Simulation summary

## an O vacancy with added H near the interface of amorphous Al2O3 on amorphous InGaZn4O7, 0.7 Å into the amorphous Al2O3 from interface 1
r2SCAN meta-GGA results
remark: one site in one model; one charge is only metastable; the passivant doesn't stay bonded at the defect; includes a wider rearrangement of the stack; its depth differs with its charge; the same calculation in HSE06 missed its lab check
transition level above valence band of amorphous InGaZn4O7 (+3/+2): 3.75 eV
transition level above valence band of amorphous InGaZn4O7 (+3/+1): 1.98 eV